Compound	Space group	Theory	Result
Tl₂AgCu₂F₇	I4/mmm	r²SCAN	calculated band gap E_g 0.0 eV
FrSnP	P63mc	r2SCAN+rVV10 shifted to the HSE06 gap	calculated absorption onset energy minus bandgap 0.04 eV; optical absorption edge at 10 μm⁻¹ (direct transitions only) 2.10 eV; α_dir(589 nm) 10 per μm; ideal solar cell efficiency η (thickness L = 0.5 μm, direct absorption) 22.6 %